Simulation summary

MgHf2CoNi2Sb2As [P3m1, #156] by r2SCAN meta-GGA → V/N 17.7 Å3/atom
(1 0 0) NaTiPdAgBi2 surface [I212121, #24] by r2SCAN meta-GGA → surface energy per unit area 0.40 J m-2
Ni15Ti4O24 [P-3m1] by r2SCAN+U → rigidity modulus 81 GPa, E-modulus 213 GPa
(1 0 0) Ca3LaHfTaO9 surface [P21/c, #14] by r2SCAN meta-GGA → surface energy per unit area 1.24 J m-2
copper titanium sulfide (Cu4Ti11S24) [R-3, #148] by r2SCAN meta-GGA → V/N 18.3 Å3/atom
LiZrNiIn [F-43m] by HSE06 hybrid DFT → theoretical energy band gap 0.84 eV
cobalt oxide (CoO2) [C2/m, #12] by r2SCAN+U → rigidity modulus 50 GPa, E-modulus 133 GPa
calcium oxide (CaO2) [I4/mmm, #139] by HSE06 hybrid DFT → theoretical energy band gap 5.00 eV